crystal, space group, functional, calculated bandgap [eV]
Al3GaTe4, I-42m, hybrid DFT (HSE06), 0.00
Bi4Sb3AsSe6Te6, Pm, PBE+D3, 0.15